First-principles data

* B22Co55Hf18Sc5 glass: r2SCAN meta-GGA (remark: a learned potential made the glass) material density 9.709 g/cm3, average coordination number Z 11.8, average bond length 2.549 Å, per-atom formation energy -0.210 eV per atom
* amorphous Hf0.86Ti0.14O2: r²SCAN with HSE06's shift (remark: a learned potential made the glass) calculated Eg (Tauc) 4.24 eV, refractive index at a wavelength of 633 nm 2.151
* amorphous Zn0.39Hf0.27In0.22Zr0.12O1.5: r²SCAN with HSE06's shift (remark: a learned potential made the glass) refractive index at a wavelength of 633 nm 2.078
* amorphous Al0.53Ge0.47O1.735: r²SCAN with HSE06's shift (remark: a learned potential made the glass) calculated Eg (Tauc) 4.53 eV, refractive index at a wavelength of 633 nm 1.716
* amorphous Si0.45Al0.37Y0.18O1.725: r²SCAN with HSE06's shift (remark: a learned potential made the glass) calculated Eg (Tauc) 6.53 eV, refractive index at a wavelength of 633 nm 1.632
* amorphous Zn0.52Ga0.23Si0.13Sn0.12O1.365: r2SCAN meta-GGA (remark: a learned potential made the glass) static dielectric constant ε0 11.6
* amorphous H0.46C0.19N0.19Si0.16 (ρ = 2.054 g/cm³): r²SCAN with HSE06's shift (remark: a learned potential made the glass; this method failed a lab check: refractive index) refractive index at a wavelength of 633 nm 1.921
* amorphous As31Se40Te29: r²SCAN with HSE06's shift (remark: a learned potential made the glass) refractive index at a wavelength of 1550 nm 3.425